Formula  Symmetry  Case  Functional  Remark  Result
trigonal HfTiTaN3  P-3m1, No. 164  -  PBE  -  density of electronic states g(E) within roughly 0.4 eV on either side of the Fermi level 0.375 states/eV per atom
rhombohedral Sb  R-3m  -  PBE  doubtful  density of electronic states g(E) within roughly 0.4 eV on either side of the Fermi level 0.178 states/eV per atom
La2CoO4  Cmce  started as Cmc21  PBEsol  doubtful  density of electronic states g(E) within roughly 0.4 eV on either side of the Fermi level 0.300 states/eV per atom; spin polarization ratio near the Fermi energy -52.54 %
orthorhombic Co2PtPd  Cmmm, No. 65  ISPIN = 1  TPSS  -  density of electronic states g(E) within roughly 0.4 eV on either side of the Fermi level 2.259 states/eV per atom
orthorhombic W2MoSe9  Cmmm, No. 65  -  LAK  -  density of electronic states g(E) within roughly 0.4 eV on either side of the Fermi level 0.696 states/eV per atom
monoclinic HfMo2IrO8  C2/m, No. 12  -  PBE  -  density of electronic states g(E) within roughly 0.4 eV on either side of the Fermi level 0.352 states/eV per atom; spin polarization ratio near the Fermi energy 66.28 %
hexagonal TiW3C2  P6_3/mmc, No. 194  -  PBEsol  -  density of electronic states g(E) within roughly 0.4 eV on either side of the Fermi level 0.780 states/eV per atom
Zr7NbC4  R3m  -  rev-vdW-DF2  -  density of electronic states g(E) within roughly 0.4 eV on either side of the Fermi level 0.473 states/eV per atom
orthorhombic NbRu3O8  Cmmm, No. 65  at 2 GPa  PBEsol  -  density of electronic states g(E) within roughly 0.4 eV on either side of the Fermi level 0.528 states/eV per atom
rhombohedral Ti8C5  R-3m, No. 166  at 12 GPa  revPBE  -  density of electronic states g(E) within roughly 0.4 eV on either side of the Fermi level 0.478 states/eV per atom
tetragonal MoAl2  I4_1/amd, No. 141  (001) biaxial strain, ε = +2%  PBE  -  density of electronic states g(E) within roughly 0.4 eV on either side of the Fermi level 0.801 states/eV per atom; strain-induced change in total energy 6.276 meV per atom; avg. in-plane stress (+ = tension) 3.380 GPa
trigonal HfTa2Si3C6  P3m1, No. 156  with the lattice vectors of Ta2VSi3C6  PBE  -  density of electronic states g(E) within roughly 0.4 eV on either side of the Fermi level 0.198 states/eV per atom